formula	case	functional	metastable transition level above valence band (-1/-2) [eV]	metastable transition level below conduction band (-1/-2) [eV]
monoclinic HfO2	Sc-Al pair (ScHf–AlHf)	hybrid DFT (HSE06)	1.23	4.45